crystal	system	method	minimum bond distance r_min(Ir–Ir) [angstrom]	d_max(Ir–Ir) [angstrom]	Ir–C bond length to the adsorbate [angstrom]
adsorbate-free Ir (111) facet	surface Ir atom (bonded to 9 Ir, and to C of the adsorbate; 0.2 Å above the adsorbate-free surface's top heavy atom; one of 2 alike) beside intact adsorbed aniline, surface coverage 0.98 nm⁻²	r2SCAN+rVV10	2.70	2.80	2.19